1. tetragonal PbTiO3, Cr interstitial, growth conditions giving the lowest defect formation energy: r2SCAN with HSE06 band edges (remark: further charges may be stable) formation energy with Fermi level in mid gap 1.87 eV
2. In2AsP [#115], O incorporated on the As sublattice, growth conditions giving the lowest defect formation energy: r2SCAN+rVV10 with HSE06 band edges formation energy with Fermi level in mid gap 1.45 eV